Calculations on the cleavage of the Ti–O bond by aqueous F⁻ in the Ti(OH)F2-OTi(OH)3 cluster model of TiO2 (pathway with the entering group first bound to the metal, at 1 M etchant with 3 more explicit waters) with ωB97M-V/SMD//B3LYP-D4 (remark: this method missed its lab check; includes the metal's uptake of water; the metal may hold too few waters; forms with a further bridge, which can be much lower, were left out) yield an electronic energy of the reactant complex relative to the separated reactants of -107.9 kJ/mol, an electronic energy of the first transition state relative to the separated reactants (Ti-F forms and H transfer) of -80.7 kJ/mol, an electronic energy of the first intermediate relative to the separated reactants (with the bond whole and a new group other than water on the metal) of -132.3 kJ/mol, an electronic energy of the second transition state relative to the separated reactants (H transfer) of -82.4 kJ/mol, an electronic energy of the second intermediate relative to the separated reactants (with the bond whole and a new group other than water on the metal) of -136.3 kJ/mol and an electronic energy of the product complex relative to the separated reactants of -109.8 kJ/mol.
With optB88-vdW//rev-vdW-DF2, we obtain for the surface reaction Rh(acac)3(ads) → Rh(acac)2(ads) + acac(ads) on Rh(211) at an initial B coverage of 11.2 nm⁻² (1.78 nm² cell, acac: acetylacetonate) (remark: the same calculation in rev-vdW-DF2 missed its lab check on clean surfaces' barriers; DFT didn't follow the whole path; the clean surface's value is doubtful) an energy of the transition state less that on the clean surface, both relative to the gas of 0.39 eV.